With r2SCAN, we obtain for an excess chlorine atom in a-Ta50N32O18 (averaged over structural models, ZPE neglected) (remark: not checked against measurements; a cell of the glass isn't fully settled; the settled glass's own saddles weren't calculated, which makes the barrier unsure; a most stable site has a host atom moved to another place, and a lower one may have been missed; an unconverged hop may be higher; leaves out a cell with no converged saddle; for H in metallic glasses such barriers are mostly above the measured ones; a learned potential made the glass) an activation energy for diffusion of 5.10 eV.